Relaxed structures from a DFT study of Sr on Hf's site next to W on Hf's site in HfO2 (P21/c)

They can include metastable forms and reference structures, such as a clean host or a free molecule. Learned potentials proposed many of the starting structures, and made any amorphous part.

A periodic cell (Hf46O96SrW), relaxed in r2SCAN:
144
Lattice="-4.2421 10.3633 -5.2226 4.2421 10.3633 5.2226 11.0983 -5.1817 -5.2226" pbc="T T T"
Hf 7.755 7.582 -8.91
O 6.073 6.532 -8.069
O 6.519 3.769 -7.889
O 6.653 9.156 -7.731
O 8.462 1.78 -6.989
O 3.364 6.927 -7.009
O 8.481 7.154 -7.036
Hf 5.051 2.793 -6.761
Hf -0.022 7.991 -6.739
Hf 5.127 7.961 -6.742
Sr 7.343 5.301 -6.372
Hf 7.3 0.202 -6.319
Hf 2.194 5.401 -6.319
Hf 2.206 10.573 -6.301
Hf 7.321 10.584 -6.307
O 3.916 4.345 -6.053
O 9.093 9.603 -6.08
O 9.039 -0.847 -6.04
O -1.189 9.497 -6.016
O 3.926 9.498 -6.035
O 9.35 4.338 -5.841
O 10.857 -3.847 -5.376
O 5.718 1.271 -5.346
O 10.875 1.36 -5.326
O 0.617 6.523 -5.339
O 10.822 6.484 -5.292
O 0.625 11.7 -5.331
O 5.721 11.703 -5.332
O 10.853 11.711 -5.319
O 5.68 6.604 -5.187
O 6.096 3.713 -5.052
O 1.12 9.033 -5.093
O 6.264 9.063 -5.113
O 8.053 0.899 -4.424
O 2.902 6.021 -4.393
O -2.193 11.218 -4.387
O 2.936 11.224 -4.412
O 8.035 11.212 -4.387
O 8.287 5.978 -4.166
Hf 9.762 -0.208 -4.124
W 9.756 4.91 -4.092
Hf 4.656 4.969 -4.134
Hf 4.653 10.135 -4.146
Hf 9.768 10.137 -4.144
Hf -0.465 10.153 -4.121
Hf 9.756 15.334 -4.143
Hf 6.801 2.329 -3.715
Hf 12.03 2.363 -3.68
Hf 1.771 7.553 -3.702
Hf 6.831 7.579 -3.671
Hf 11.997 7.555 -3.713
Hf 1.757 12.74 -3.698
Hf 6.851 12.733 -3.698
Hf 11.956 12.746 -3.704
O 8.653 3.503 -3.489
O 8.607 8.592 -3.463
O -1.57 13.825 -3.494
O 8.563 -1.68 -3.414
O 3.482 3.447 -3.416
O 3.491 8.624 -3.421
O -1.669 8.681 -3.36
O 3.494 13.8 -3.445
O 8.485 13.858 -3.43
O 10.441 6.334 -2.795
O 5.292 1.249 -2.729
O 10.408 1.29 -2.721
O 0.19 6.431 -2.723
O 5.288 6.415 -2.666
O 0.187 11.618 -2.709
O 5.278 11.59 -2.716
O 10.418 11.551 -2.716
O 5.302 16.802 -2.737
O 5.783 -1.249 -2.49
O 0.686 3.926 -2.497
O 5.813 3.917 -2.489
O 10.828 3.961 -2.535
O 0.68 9.096 -2.468
O 5.81 9.076 -2.517
O 10.901 9.055 -2.496
O 0.719 14.313 -2.513
O 5.773 14.288 -2.503
O 2.503 1.734 -1.789
O 7.614 1.743 -1.817
O 12.7 1.79 -1.765
O 2.482 6.925 -1.781
O 7.588 6.929 -1.78
O 12.702 6.928 -1.797
O 2.487 12.097 -1.795
O 7.582 12.081 -1.796
O 2.497 17.278 -1.791
Hf -0.889 2.809 -1.523
Hf 4.22 2.817 -1.518
Hf 9.336 2.782 -1.49
Hf -0.852 7.926 -1.54
Hf 4.212 7.978 -1.511
Hf 9.312 7.993 -1.526
Hf -0.892 13.188 -1.548
Hf 4.217 13.167 -1.526
Hf 1.323 0.223 -1.088
Hf 1.339 5.382 -1.08
Hf 6.429 5.392 -1.078
Hf 11.559 5.408 -1.078
Hf 1.323 10.583 -1.067
Hf 6.421 10.573 -1.088
Hf 1.327 15.765 -1.076
O 8.165 4.322 -0.842
O 13.266 4.331 -0.825
O 3.075 4.351 -0.834
O 3.054 9.508 -0.815
O 8.156 9.489 -0.827
O 3.054 14.686 -0.82
O 9.963 6.516 -0.151
O 4.866 6.529 -0.088
O 4.871 11.699 -0.117
O 5.369 3.848 0.108
O 10.462 3.839 0.089
O 0.24 3.867 0.111
O 5.363 9.028 0.101
O 10.468 9.021 0.111
O 0.258 14.204 0.114
O 5.36 14.204 0.107
O 0.258 19.401 0.069
O 0.355 9.097 0.27
O 2.072 6.038 0.827
O 7.17 6.03 0.825
O 12.256 6.052 0.801
O 7.171 11.213 0.81
O 2.097 11.257 0.803
O 2.073 16.405 0.828
Hf 3.817 4.979 1.094
Hf 8.897 4.966 1.079
Hf 8.891 10.132 1.084
Hf 3.8 10.155 1.084
Hf 3.789 15.322 1.079
Hf 6.001 7.558 1.531
Hf 11.121 7.568 1.531
Hf 6.009 12.74 1.524
O 2.645 8.636 1.809
O 7.727 8.622 1.794
O 2.619 13.815 1.793
O 4.425 6.452 2.521
O 4.435 11.627 2.489
O 4.947 9.12 2.71
Hf 3.373 8.002 3.705

A periodic cell (Hf46O96SrW, charge -1, net moment 1 μB), relaxed in r2SCAN:
144
Lattice="-4.2421 10.3633 -5.2226 4.2421 10.3633 5.2226 11.0983 -5.1817 -5.2226" pbc="T T T"
Hf 7.756 7.577 -8.908
O 6.074 6.53 -8.071
O 6.518 3.775 -7.886
O 6.655 9.152 -7.734
O 8.462 1.797 -6.973
O 3.355 6.927 -7.008
O 8.485 7.148 -7.041
Hf 5.05 2.793 -6.76
Hf -0.02 7.992 -6.742
Hf 5.126 7.959 -6.741
Hf 7.305 0.211 -6.318
Sr 7.333 5.305 -6.348
Hf 2.19 5.4 -6.317
Hf 2.209 10.574 -6.301
Hf 7.317 10.587 -6.309
O 3.905 4.34 -6.054
O 9.09 9.598 -6.073
O 9.041 -0.85 -6.044
O -1.189 9.499 -6.019
O 3.93 9.499 -6.038
O 9.376 4.381 -5.883
O 10.857 -3.849 -5.378
O 5.723 1.272 -5.349
O 10.863 1.332 -5.329
O 0.611 6.523 -5.336
O 10.838 6.501 -5.292
O 0.626 11.697 -5.329
O 5.723 11.701 -5.34
O 10.857 11.719 -5.32
O 5.636 6.605 -5.201
O 6.078 3.707 -5.051
O 1.121 9.029 -5.105
O 6.273 9.053 -5.118
O 8.047 0.881 -4.412
O 2.891 6.01 -4.39
O -2.191 11.216 -4.389
O 2.933 11.21 -4.402
O 8.04 11.23 -4.398
Hf 9.764 -0.214 -4.126
W 9.771 4.931 -4.123
Hf 4.656 4.971 -4.133
O 8.192 6.008 -4.146
Hf -0.462 10.15 -4.123
Hf 4.668 10.127 -4.146
Hf 9.768 10.142 -4.138
Hf 9.751 15.335 -4.146
Hf 6.835 2.352 -3.706
Hf 12.017 2.367 -3.694
Hf 6.871 7.533 -3.685
Hf 11.978 7.544 -3.704
Hf 1.77 7.553 -3.704
Hf 1.76 12.733 -3.695
Hf 6.847 12.735 -3.708
Hf 11.961 12.754 -3.696
O 8.63 3.484 -3.457
O -1.571 13.827 -3.494
O 8.564 -1.689 -3.419
O 3.476 3.448 -3.414
O 3.495 8.615 -3.432
O 8.596 8.643 -3.432
O -1.658 8.674 -3.365
O 3.493 13.794 -3.446
O 8.482 13.863 -3.431
O 5.299 1.256 -2.726
O 10.412 1.284 -2.725
O 0.193 6.431 -2.722
O 5.29 6.415 -2.669
O 10.399 6.4 -2.745
O 0.186 11.616 -2.708
O 5.278 11.599 -2.723
O 10.419 11.563 -2.716
O 5.294 16.803 -2.729
O 10.853 3.972 -2.552
O 5.785 -1.246 -2.494
O 0.684 3.925 -2.498
O 5.801 3.921 -2.481
O 0.694 9.099 -2.499
O 5.802 9.09 -2.513
O 10.915 9.074 -2.495
O 0.718 14.313 -2.509
O 5.77 14.291 -2.506
O 2.501 1.735 -1.788
O 7.61 1.746 -1.795
O 12.705 1.784 -1.772
O 2.484 6.929 -1.781
O 12.711 6.919 -1.798
O 2.485 12.102 -1.788
O 7.58 12.082 -1.802
O 2.492 17.285 -1.783
O 7.569 6.962 -1.737
Hf -0.89 2.808 -1.526
Hf 4.225 2.815 -1.52
Hf 9.333 2.802 -1.518
Hf -0.833 7.944 -1.522
Hf 4.225 7.982 -1.521
Hf 9.32 7.992 -1.526
Hf -0.892 13.189 -1.544
Hf 4.215 13.164 -1.527
Hf 1.322 0.222 -1.089
Hf 1.34 5.383 -1.082
Hf 6.432 5.398 -1.079
Hf 11.541 5.413 -1.09
Hf 1.318 10.571 -1.065
Hf 6.426 10.567 -1.093
Hf 1.323 15.767 -1.073
O 3.076 4.35 -0.835
O 8.164 4.333 -0.832
O 13.263 4.333 -0.83
O 3.074 9.523 -0.831
O 8.161 9.506 -0.817
O 3.054 14.692 -0.822
O 4.865 6.53 -0.09
O 9.957 6.517 -0.127
O 4.872 11.698 -0.119
O 5.368 3.845 0.112
O 10.461 3.842 0.081
O 0.244 3.858 0.107
O 5.369 9.026 0.105
O 10.471 9.018 0.109
O 0.256 14.209 0.119
O 5.355 14.202 0.107
O 0.257 19.405 0.071
O 0.397 9.023 0.17
O 2.07 6.036 0.823
O 7.16 6.02 0.843
O 12.255 6.053 0.798
O 2.087 11.239 0.812
O 7.171 11.217 0.815
O 2.067 16.401 0.837
Hf 3.817 4.979 1.092
Hf 8.894 4.967 1.082
Hf 8.899 10.142 1.081
Hf 3.797 10.152 1.08
Hf 3.784 15.32 1.083
Hf 6.002 7.559 1.532
Hf 11.118 7.565 1.531
Hf 6.009 12.739 1.522
O 2.648 8.629 1.8
O 7.73 8.623 1.794
O 2.618 13.807 1.789
O 4.426 6.45 2.52
O 4.436 11.624 2.486
O 4.945 9.119 2.711
Hf 3.364 8.004 3.703

A periodic cell (Hf46O96SrW, charge -2, net moment 2 μB), relaxed in r2SCAN:
144
Lattice="-4.2421 10.3633 -5.2226 4.2421 10.3633 5.2226 11.0983 -5.1817 -5.2226" pbc="T T T"
Hf 7.756 7.574 -8.91
O 6.075 6.53 -8.073
O 6.522 3.77 -7.883
O 6.656 9.148 -7.735
O 8.497 7.136 -7.057
O 8.475 1.728 -7.023
O 3.354 6.923 -7.005
Hf 5.052 2.789 -6.757
Hf -0.019 7.992 -6.743
Hf 5.126 7.958 -6.737
Hf 7.304 0.207 -6.321
Sr 7.336 5.308 -6.336
Hf 2.189 5.399 -6.312
Hf 2.206 10.573 -6.299
Hf 7.31 10.594 -6.314
O 3.898 4.334 -6.052
O 9.082 9.588 -6.067
O 9.037 -0.871 -6.031
O -1.188 9.501 -6.024
O 3.928 9.492 -6.034
O 9.272 4.227 -5.859
O 10.864 -3.85 -5.377
O 5.725 1.267 -5.359
O 10.858 1.328 -5.329
O 0.609 6.523 -5.337
O 10.84 6.511 -5.299
O 0.625 11.696 -5.327
O 5.722 11.702 -5.344
O 10.858 11.719 -5.326
O 5.613 6.603 -5.206
O 1.117 9.024 -5.107
O 6.276 9.049 -5.122
O 6.066 3.704 -5.047
O 8.04 0.859 -4.415
O 2.887 6.006 -4.387
O -2.187 11.216 -4.393
O 2.929 11.201 -4.393
O 8.042 11.241 -4.407
O 8.183 6.052 -4.175
Hf 9.764 -0.216 -4.126
Hf 4.658 4.97 -4.131
W 9.822 4.956 -4.127
Hf -0.462 10.143 -4.122
Hf 4.675 10.125 -4.148
Hf 9.764 10.141 -4.136
Hf 9.753 15.33 -4.144
Hf 6.875 2.371 -3.696
Hf 12 2.382 -3.701
Hf 1.766 7.549 -3.701
Hf 6.894 7.51 -3.692
Hf 11.975 7.54 -3.692
Hf 1.759 12.73 -3.695
Hf 6.843 12.738 -3.715
Hf 11.959 12.743 -3.7
O -1.574 13.835 -3.494
O 8.563 -1.693 -3.412
O 3.472 3.449 -3.413
O 8.593 3.447 -3.414
O 3.495 8.612 -3.436
O -1.661 8.665 -3.381
O 8.594 8.663 -3.411
O 3.49 13.791 -3.443
O 8.479 13.868 -3.428
O 5.299 1.256 -2.721
O 10.414 1.279 -2.727
O 0.209 6.412 -2.731
O 5.293 6.417 -2.67
O 10.422 6.456 -2.677
O 0.185 11.614 -2.71
O 5.277 11.606 -2.728
O 10.402 11.568 -2.723
O 5.291 16.803 -2.718
O 5.787 -1.249 -2.493
O 0.689 3.917 -2.496
O 5.791 3.926 -2.473
O 10.901 3.96 -2.536
O 0.688 9.099 -2.508
O 5.797 9.102 -2.51
O 10.922 9.086 -2.493
O 0.715 14.31 -2.508
O 5.768 14.293 -2.503
O 2.501 1.734 -1.786
O 7.606 1.731 -1.774
O 12.716 1.771 -1.784
O 2.489 6.933 -1.781
O 12.743 6.9 -1.802
O 2.485 12.105 -1.789
O 7.577 12.085 -1.806
O 2.492 17.288 -1.784
O 7.567 6.968 -1.721
Hf -0.884 2.807 -1.524
Hf 4.229 2.812 -1.521
Hf 9.319 2.83 -1.543
Hf -0.855 7.954 -1.514
Hf 4.231 7.988 -1.527
Hf 9.328 7.984 -1.518
Hf -0.891 13.192 -1.541
Hf 4.215 13.161 -1.528
Hf 1.322 0.22 -1.09
Hf 1.338 5.39 -1.084
Hf 6.431 5.402 -1.079
Hf 11.535 5.417 -1.088
Hf 1.315 10.567 -1.069
Hf 6.431 10.566 -1.095
Hf 1.324 15.766 -1.077
O 8.152 4.335 -0.809
O 13.264 4.328 -0.824
O 3.075 4.351 -0.837
O 3.083 9.532 -0.84
O 8.161 9.514 -0.811
O 3.056 14.691 -0.828
O 4.866 6.533 -0.092
O 9.95 6.513 -0.098
O 4.875 11.699 -0.121
O 5.364 3.844 0.115
O 0.249 3.86 0.108
O 10.456 3.85 0.087
O 0.423 9.026 0.138
O 5.37 9.027 0.107
O 10.468 9.007 0.112
O 0.256 14.214 0.123
O 5.352 14.201 0.109
O 0.259 19.405 0.07
O 2.071 6.046 0.817
O 12.262 6.058 0.798
O 2.092 11.245 0.806
O 7.173 11.219 0.819
O 2.072 16.401 0.817
O 7.153 6.019 0.853
Hf 3.811 4.983 1.088
Hf 8.892 4.967 1.089
Hf 3.795 10.153 1.076
Hf 8.907 10.152 1.081
Hf 3.784 15.319 1.085
Hf 6.004 7.563 1.531
Hf 11.117 7.562 1.536
Hf 6.009 12.739 1.524
O 2.65 8.631 1.794
O 7.732 8.626 1.793
O 2.615 13.814 1.795
O 4.429 6.449 2.516
O 4.44 11.619 2.483
O 4.945 9.118 2.71
Hf 3.358 8.005 3.698
